DFT results

Compound, Case, Theory, Remark, ¹¹⁵In nuclear quadrupole coupling constant (C_Q) [MHz]
a-InGaZnO4, "In atom (bonded to 6 O; 3.98 Å from the defect) at an O vacancy holding one H (charge -1; as H on metal; the missing O was bonded to 3 In and 1 Ga; nearest metals Ga at 1.5 Å, Zn at 1.9 Å, Ga at 2.2 Å, Zn at 3.2 Å and Ga at 3.3 Å)", HSE06 on r2SCAN geometries, "such values missed their lab check, which had only other elements; a learned potential made the glass; metals trap two of the electrons, and in HSE06 such forms are almost never as stable as charge +1; the sign means little, as η is near 1", 151